Computed values

| crystal | symmetry | case | theory | remark | mean outward shift of the defect site's first shell of neighbours [Å] | largest shift of a host atom [Å] |
|---|---|---|---|---|---|---|
| Ru5 Sc4 V1 | P4/mmm | neutral Ru antisite on the vanadium site, 40-atom cell | r2SCAN | - | 0.049 | 0.055 |
| C7 Hf1 Nb2 Ta4 | C2/m | neutral Ta antisite on the Nb site, 28-atom cell | r2SCAN | - | -0.018 | 0.020 |
| As1 In4 N2 P1 | P3m1 | neutral vacancy on the N sublattice (site 2 of 2), 32-atom cell | r2SCAN | - | -0.061 | 0.536 |
| P1 Si2 Te3 Y6 | C2/m | neutral vacancy on the Te sublattice (site 1 of 2), 36-atom cell | r2SCAN | - | -0.010 | 0.035 |
| Co1 Nb1 P1 | P31m | neutral vacancy on the P sublattice (9-fold site), 27-atom cell | r2SCAN | - | -0.098 | 0.379 |
| Al2 Cu1 Ga1 Hf3 Rh2 | Cm | neutral Hf antisite on the Rh site, 27-atom cell | r2SCAN | - | 0.071 | 0.157 |
| Ir2 Nb3 Ti3 | R32 | neutral Nb antisite on the Ir site, 32-atom cell | r2SCAN | - | 0.040 | 0.066 |
| Hf3 Pt1 Se8 | P-3m1 | neutral Pt antisite on the Se site (site 4 of 4), 48-atom cell | r²SCAN+D3(BJ) | - | -0.078 | 0.107 |
| In6N2PAs3 | P1 | neutral P-on-As antisite (site 2 of 3), 24-atom cell | r2SCAN | - | -0.049 | 0.062 |
| ordered Mg0.5Zn0.5Sc | P4mm | neutral vacancy on the Mg sublattice, 32-atom cell | r2SCAN | - | -0.037 | 0.207 |
| Mo3 Nb1 W2 | Cmmm | neutral Mo antisite on the W site, 36-atom cell | r2SCAN | - | -0.003 | 0.008 |
| ordered Hf0.5Zr0.5Ir2Zn | P4/mmm | neutral vacancy on the Ir sublattice, 32-atom cell | r2SCAN | - | -0.071 | 0.124 |
| VHf4TaC6 | P1 | neutral C vacancy (next to 4 Hf and 2 V), 36-atom cell | r2SCAN | - | 0.137 | 0.250 |
| Fe1 Ga1 Mn2 | P4/mmm | neutral Mn antisite on the Ga site, 32-atom cell | PBEsol | doubtful | -0.020 | 0.031 |
| ordered ZnS0.125Se0.875 | Cm | neutral vacancy on the Se sublattice (site 5 of 5), 32-atom cell | r2SCAN | - | -0.233 | 0.749 |
| Br6 Cs2 U1 | Fm-3m | neutral vacancy on the Cs sublattice, 36-atom cell | PBEsol | - | 0.078 | 0.084 |